DFT results

When the band of the Hf-O stretch of O bonded to Hf and Si (mixed with the symmetric Si-Cl stretch of Cl bonded to Si; skeletal bend at Si bonded to three Cl and O; one mode per cell) at the reacting site after the step Hf-O-H* + SiCl4 → Hf-O-SiCl3* + HCl (earlier: HfCl4 binds at O-H and loses Cl as HCl, then H2O replaces the grafted group's Cl with OH, releasing HCl (three times)) on α-cristobalite SiO2(101) surface with 4.9 single silanol groups per nm² (1.6 nm² cell) is calculated with DFT-PBEsol (remark: not checked against measurements; another conformer than in r2SCAN+rVV10; a dipole slope is far from the other methods'; the product may have lower forms), the out-of-plane IR intensity per cell is 0.2 km/mol.